Crystal & Symmetry & Functional & Remark & Formation energy [eV/atom] \\
\hline
CoNbSi & P$\bar{6}$2m, hexagonal & RPA@PBEsol & doubtful: it includes the strain energy of another functional's geometry & -0.59 \\